Simulation summary

| Crystal | Symmetry | System | Method | Remark | Result |
|---|---|---|---|---|---|
| solid Al(C13H30N3S)(Me)2 (C13H30N3S has SMILES CC(C)(C)N=S(C)(=NC(C)(C)C)[N-]C(C)(C)C) | - | molecular solid with P21/c symmetry, 8-formula-unit primitive cell, idealized ordered version of a disordered crystal | r²SCAN-D4//rev-vdW-DF2 | the same calculation in rev-vdW-DF2 missed its lab check on differences between like compounds | vibrationless sublimation energy Δ_subE at 0 K 98.6 kJ mol⁻¹; heat of sublimation at 298 K (approximated as static energy − 2RT) 93.6 kJ mol⁻¹; D4 term of the sublimation energy excluding zero-point and thermal effects 67.4 kJ mol⁻¹ |
| diamond cubic Si | Fd-3m, #227 | complex of a substitutional bismuth impurity and a fluorine interstitial defect, net magnetization 0 μB (q = +2), 1 μB (q = +1) | DD-r²SCAN | one charge is never the lowest (negative U); the pair isn't bound at some charges; such values missed their lab check | E(q = +2, R_eq of q = +1) − E(q = +2, R_eq of q = +2) 0.18 eV; mean number of phonons emitted (Huang–Rhys factor) on relaxing in charge state +2 from the charge +1 geometry 7.9; effective phonon energy at charge +2, +2/+1 configuration coordinate 23 meV; effective phonon energy at charge +1, +2/+1 configuration coordinate 14 meV; FWHM at 0 K of the luminescence from hole capture by a centre of charge +1 0.16 eV |